DFT results

Within MACE-MPA-0 (machine-learned potential), TiTaGe2 [No. 123] (remark: doubtful: the cell is unstable against strain in DFT) is found to have a second-order elastic constant C11 of 202.8 GPa, a second-order elastic constant C12 of 148.5 GPa, a second-order elastic constant C13 of 154.9 GPa, a second-order elastic constant C33 of 223.9 GPa and a second-order elastic constant C44 of 30.03 GPa.